Simulation summary

| formula | symmetry | system | functional | remark | result |
|---|---|---|---|---|---|
| ordered Zr₀.₅Ti₀.₅Te₀.₅Se₁.₅ | - | atomically thin sheet | PBE | - | mean nearest-neighbour (NN) spacing 2.634 angstrom; thickness t measured between outermost atomic centres 3.377 angstrom; cell parameter a 3.713 angstrom; lattice parameter b 6.467 angstrom; average nearest-neighbor distance around Se (CN = 3) 2.635 angstrom; average nearest-neighbor distance around Te (CN = 3) 2.860 angstrom |
| PbGe | F-43m, No. 216 | (110) facet, 13.7 Å film | PBE | - | mean nearest-neighbour (NN) spacing 2.777 angstrom; film thickness t from the outermost nuclear positions 12.06 angstrom; shortest interatomic distance 2.750 angstrom |
| α-Ga2O3 | R-3c | (0001) surface, 6.7 Å film | PBEsol | - | mean nearest-neighbour (NN) spacing 1.868 angstrom; film thickness t from the outermost nuclear positions 4.513 angstrom; shortest interatomic distance 1.783 angstrom |
| ordered In₀.₄Ga₀.₆P | Cm, No. 8 | (010) facet, 4.0 Å film | PBE | - | mean nearest-neighbour (NN) spacing 2.356 angstrom; film thickness t from the outermost nuclear positions 2.815 angstrom; shortest interatomic distance 2.308 angstrom |
| ordered PtGe₀.₅Si₀.₅ | Pmn2₁, No. 31 | (100) facet, 9.1 Å film | PBEsol | - | mean nearest-neighbour (NN) spacing 2.412 angstrom; film thickness t from the outermost nuclear positions 7.609 angstrom; shortest interatomic distance 2.333 angstrom |
| BAlSb₂ | R3m, No. 160 | (11-20) facet, 4.0 Å film | PBE | - | mean nearest-neighbour (NN) spacing 2.320 angstrom; film thickness t from the outermost nuclear positions 2.967 angstrom; shortest interatomic distance 2.194 angstrom |
| rutile TiO₂ | P4₂/mnm, No. 136 | (001) facet, 5.9 Å film | PBEsol | - | mean nearest-neighbour (NN) spacing 1.790 angstrom; film thickness t from the outermost nuclear positions 4.646 angstrom; shortest interatomic distance 1.769 angstrom |
| MnP-type ZrTe | - | (001) facet, 10.5 Å film | PBE | - | mean nearest-neighbour (NN) spacing 2.880 angstrom; film thickness t from the outermost nuclear positions 9.906 angstrom; shortest interatomic distance 2.836 angstrom |
| TiOBr | Pmmn, No. 59 | atomically thin sheet, 2 layers | rev-vdW-DF2 | - | mean nearest-neighbour (NN) spacing 2.215 angstrom; thickness t measured between outermost atomic centres 13.12 angstrom; average layer-to-layer distance 7.965 angstrom |
| phenacite-type Ge₃N₄ | - | (0001) facet, 4.7 Å film | PBE | - | mean nearest-neighbour (NN) spacing 1.816 angstrom; film thickness t from the outermost nuclear positions 3.858 angstrom; shortest interatomic distance 1.762 angstrom |
| CdI2-type PtO₂ | - | atomically thin sheet, 1 layer | r2SCAN+D3(BJ) | - | mean nearest-neighbour (NN) spacing 2.035 angstrom; thickness t measured between outermost atomic centres 1.895 angstrom; cell parameter a 3.119 angstrom |
| wurtzite GaP | P63mc | (11-20) surface, 3.8 Å film | PBEsol | - | mean nearest-neighbour (NN) spacing 2.281 angstrom; film thickness t from the outermost nuclear positions 2.279 angstrom; shortest interatomic distance 2.281 angstrom |
| PdNi₅ | C2/m, No. 12 | (100) facet, 11.3 Å film | PBEsol | - | mean nearest-neighbour (NN) spacing 2.407 angstrom; film thickness t from the outermost nuclear positions 9.790 angstrom; shortest interatomic distance 2.344 angstrom |
| rutile MgF2 | P42/mnm | (001) surface, 7.7 Å film | PBE | - | mean nearest-neighbour (NN) spacing 1.935 angstrom; film thickness t from the outermost nuclear positions 6.240 angstrom; shortest interatomic distance 1.891 angstrom |
| NiGa₂S₄ | P-3m1, No. 164 | atomically thin sheet, 1 layer | r2SCAN+D3(BJ) | not the ground state | mean nearest-neighbour (NN) spacing 2.259 angstrom; thickness t measured between outermost atomic centres 8.833 angstrom; cell parameter a 3.608 angstrom |
| LiFeO₂ | R-3m, No. 166 | (11-20) facet, 5.6 Å film | PBEsol | - | mean nearest-neighbour (NN) spacing 1.901 angstrom; film thickness t from the outermost nuclear positions 4.125 angstrom; shortest interatomic distance 1.874 angstrom |
| RuCoNiCu | I-4m2, No. 119 | (100) facet, 3.6 Å film | PBEsol | - | mean nearest-neighbour (NN) spacing 2.332 angstrom; film thickness t from the outermost nuclear positions 3.062 angstrom; shortest interatomic distance 2.264 angstrom |
| CGeSi₄ | Imm2, No. 44 | (010) facet, 3.6 Å film | PBEsol | - | mean nearest-neighbour (NN) spacing 2.066 angstrom; film thickness t from the outermost nuclear positions 5.519 angstrom; shortest interatomic distance 1.804 angstrom |
| rhombohedral Bi | R-3m | (0001) surface, 7.8 Å film | PBEsol | - | mean nearest-neighbour (NN) spacing 3.066 angstrom; film thickness t from the outermost nuclear positions 5.560 angstrom; shortest interatomic distance 3.066 angstrom |
| ordered Ta₀.₂₅Nb₀.₇₅N | P-6m2, No. 187 | (11-20) facet, 7.4 Å film | PBE | - | mean nearest-neighbour (NN) spacing 2.102 angstrom; film thickness t from the outermost nuclear positions 5.943 angstrom; shortest interatomic distance 2.005 angstrom |
| ordered Sn₁.₅Ge₁.₅H | - | atomically thin sheet, with Br for the outermost H | PBEsol | - | mean nearest-neighbour (NN) spacing 2.489 angstrom; thickness t measured between outermost atomic centres 14.18 angstrom; distance from a substituted site to the nearest host atom in the film 2.346 angstrom |
| TiAu₂ | I4/mmm, No. 139 | (001) facet, 8.5 Å film | PBEsol | - | mean nearest-neighbour (NN) spacing 2.774 angstrom; film thickness t from the outermost nuclear positions 7.021 angstrom; shortest interatomic distance 2.766 angstrom |
| MgTaNbO₆ | P-42₁m, No. 113 | (100) facet, 9.5 Å film | PBEsol | - | mean nearest-neighbour (NN) spacing 1.909 angstrom; film thickness t from the outermost nuclear positions 9.216 angstrom; shortest interatomic distance 1.789 angstrom |
| VSiC2 | P3m1 | (11-20) surface, 4.7 Å film | PBEsol | - | mean nearest-neighbour (NN) spacing 1.847 angstrom; film thickness t from the outermost nuclear positions 3.333 angstrom; shortest interatomic distance 1.799 angstrom |
| PtSTe | P3m1, No. 156 | (11-20) facet, 7.7 Å film | PBEsol | - | mean nearest-neighbour (NN) spacing 2.431 angstrom; film thickness t from the outermost nuclear positions 6.087 angstrom; shortest interatomic distance 2.283 angstrom |
| rock-salt AlAs | - | (001) facet, 15.9 Å film | PBE | - | mean nearest-neighbour (NN) spacing 2.587 angstrom; film thickness t from the outermost nuclear positions 13.60 angstrom; shortest interatomic distance 2.561 angstrom |
| ordered Hf₀.₄Zr₀.₆S₂ | C2/m, No. 12 | atomically thin sheet, 2 layers | r2SCAN+D3(BJ) | - | mean nearest-neighbour (NN) spacing 2.551 angstrom; thickness t measured between outermost atomic centres 8.774 angstrom; average layer-to-layer distance 5.875 angstrom |
| Ti2Cl3Br3 | Cm | sheet, 2 layers | PBE+D3(BJ) | - | mean nearest-neighbour (NN) spacing 2.447 angstrom; thickness t measured between outermost atomic centres 9.284 angstrom; average layer-to-layer distance 6.197 angstrom |
| PtSeTe | P3m1, No. 156 | atomically thin sheet, 2 layers | PBE+D3(BJ) | - | mean nearest-neighbour (NN) spacing 2.600 angstrom; thickness t measured between outermost atomic centres 7.712 angstrom; average layer-to-layer distance 5.002 angstrom |
| WP | P-6m2, No. 187 | (11-20) facet, 6.4 Å film | PBEsol | - | mean nearest-neighbour (NN) spacing 2.407 angstrom; film thickness t from the outermost nuclear positions 5.184 angstrom; shortest interatomic distance 2.365 angstrom |
| TiSi | - | film with its surfaces parallel to the (001) planes, about 10 Å thick, with C for the outermost Si | LDA | - | mean nearest-neighbour (NN) spacing 2.291 angstrom; thickness t measured between outermost atomic centres 8.344 angstrom; distance from a substituted site to the nearest host atom in the film 2.089 angstrom |
| LiAg₂Cd | Fm-3m, No. 225 | (110) facet, 9.1 Å film | PBEsol | - | mean nearest-neighbour (NN) spacing 2.771 angstrom; film thickness t from the outermost nuclear positions 7.649 angstrom; shortest interatomic distance 2.765 angstrom |